Computed values

[RPBE] InP (F-43m), ordered alloy with S on 1 of 8 P sites, neutral In8P7S cell of symmetry F-43m, in shear on (111) along [11-2], other stresses relaxed: τ_true(γ = 21%) = 2.45 GPa, τ_true(γ = 24.5%) = 2.59 GPa, τ_true(γ = 28%) = 2.72 GPa, τ_true(γ = 31.5%) = 2.86 GPa, τ_true(γ = 35%) = 2.96 GPa, τ_true(γ = 38.5%) = 3.04 GPa
[r2SCAN meta-GGA] low-density amorphous InGaZnO4 (5.24 g/cm³), In atom (with a share of the trapped electrons; neighbours O at 2.11, 2.15 and 2.17 Å; nearest metal Ga at 2.61 Å; 3.44 Å from the defect) at an O vacancy holding one H (charge -1; as H on metal; the missing O was bonded to 2 Ga and 1 Zn; nearest metals Ga at 1.7 Å, Ga at 1.8 Å, Zn at 3.1 Å, Zn at 3.3 Å and In at 3.4 Å) (remark: such values missed their lab check, which had only other elements; a learned potential made the glass; metals trap two of the electrons, and in HSE06 such forms are almost never as stable as charge +1; the sign means little, as η is near 1): C_Q(¹¹⁵In) = 259 MHz, asymmetry ηQ of the quadrupole coupling tensor = 0.86
[scalar-relativistic r2SCAN] two-atom system of uncharged Mg and Re in free space, lowest state found, head-on (180° c.m. scattering), c.m. energies (remark: not checked against measurements; lacks spin-orbit coupling, which matters here): minimum approach distance at an energy of 1 eV = 2.124 Å, minimum approach distance at an energy of 3 eV = 1.905 Å, minimum approach distance at an energy of 10 eV = 1.592 Å, minimum approach distance at an energy of 30 eV = 1.307 Å, minimum approach distance at an energy of 100 eV = 1.020 Å
[ωB97M-V//ωB97X-D3(BJ)] gas-phase ligand exchange Rh(C2H4)2Cp + AlH3 → RhH(C2H4)2 + AlH2Cp: Eckart transmission coefficient for the highest-energy transition state at 100 °C = 1, Eckart transmission coefficient for the highest-energy transition state at 200 °C = 1, Eckart transmission coefficient for the highest-energy transition state at 300 °C = 1, Eckart transmission coefficient for the highest-energy transition state at 400 °C = 1
[PBEsol on r2SCAN geometries] Hf (P6_3/mmc), Sn solute atom at an Hf lattice site near the I2 SF on (0001) (remark: not checked against measurements): segregation energy at the site closest to the fault plane (negative = bound) = -0.444 eV
[HSE06 hybrid DFT] m-ZrO2, substitutional As on the O site (As_O), charge 0, spin 1/2, on the O site with 3 Zr at a mean 2.09 Å, about C1 symmetry, nucleus: O with 3 Zr at 2.08 to 2.23 Å, 2.6 Å from the atom with the most spin (remark: this charge is never the stable one): integrated p spin density inside the atomic PAW sphere = 0.033 electrons
[r2SCAN-D4/SMD//B3LYP-D4 with no outer waters and a literature proton hydration energy] the aqueous half-reaction [Co(OH)3(H2O)3] + e⁻ ⇌ [Co(OH)3(H2O)]⁻ + 2 H2O (remark: the same calculation in ωB97M-V/SMD missed its lab check; the method's mean absolute error on like measurements is 0.26 V): standard half-cell reduction potential versus SHE = 0.24 V
[harmonic transition-state theory on RPBE//rev-vdW-DF2] CH2CHCC* → CHCHCC* + H* on Al/Ir-terminated IrAl(110): log10(kf/s⁻¹) at 200 °C = 9.9, log10(kf/s⁻¹) at 300 °C = 10.5, log10(kf/s⁻¹) at 400 °C = 11.0, log10(k_rev/s⁻¹) at 300 °C, per site at unit coverages = 6.0
[r2SCAN+rVV10] polar o-Hf0.5Zr0.5O2 with 6.25% of the cations replaced by Lu and 1.56% of the O sites left vacant as compensation, (001) epitaxial film, -2% biaxial strain, alloy modeled by one Hf15Zr15Lu2O63 SQS: ECN(O) = 3.4, mean interatomic distance from O to its bonded neighbors = 2.122 Å
[r2SCAN meta-GGA] Ga2O3 (C2/m), cleavage along the (100) plane, β-Ga₂O₃ prototype, setting b < c < a, β = 104°, O/O terminations, atomic plane spacing of 1.83 Å at the cut: traction at a rigid opening displacement of 1.05 Å = 8.24 GPa, traction at a rigid opening displacement of 1.4 Å = 4.90 GPa, traction at a rigid opening displacement of 1.9 Å = 2.30 GPa, traction at a rigid opening displacement of 2.6 Å = 0.22 GPa, traction at a rigid opening displacement of 3.6 Å = 0.20 GPa
[B3LYP-D4/C-PCM with no outer waters] [Cu(CN)4]3- (solvent: water), tetrahedral, singlet, ligand bound by 4 C; ligand, in any protonation state: cyanide: r(Cu–C_lig) = 2.031 Å
[rev-vdW-DF2//r2SCAN+rVV10] α-AlF3(01-12) with one added AlF3 unit, ligand transfer F* + NbCl5 → Cl* + NbFCl4, which hands Cl to the added Al atom (originally bonded to 5 F), 1.92 nm² cell (remark: r2SCAN+rVV10 missed its lab check on barriers; a higher saddle may lie on the way; a lower path may exist; the barrier may be largely the molecule's release from another site): reaction barrier with respect to the adsorbed reactant = 1.41 eV, energy of the transition state relative to the isolated reactants = -0.05 eV, activation energy of the reverse reaction, measured from the adsorbed products = 1.18 eV, overall barrier height with desorption, max(Ej − Ei) for state j after state i = 1.56 eV